Calculated properties

Formula  Symmetry  Case  Functional  Cell volume per atom [Å³ per atom]
tetragonal GaO (gallium monoxide)  I4/mmm  -  r²SCAN  13.7
hexagonal Ba2AuCuP2 (barium gold copper phosphide)  P-6m2  -  HISS  24.6
trigonal ordered In0.5Ga0.5P  P3m1  -0.75% uniaxial strain along [1-100]  LDA  22.1
CuIn2PSe2  I-4m2  -  PET-OMat-S (machine-learned potential)  25.7